Simulation summary

## amorphous indium zinc oxide with an atomic In:Zn ratio of 1:2, Zn atom (bonded to 4 O at 1.93 to 2.11 Å), undefected host, quenched structure no. 2
r2SCAN results
remark: such values missed their lab check; a learned potential made the glass
QCC C_Q for Zn-67: 16.4 MHz
quadrupolar asymmetry parameter η_Q: 0.19